ZrO2 (space group P42/nmc), Hf on Zr's site by DD-RSH-CAM (remark: this charge state isn't settled) -> distance from the Hf atom to its nearest neighbour, O (charge +2) 2.00 Å, displacement of the Hf atom from the lattice site (charge +2) 0.29 Å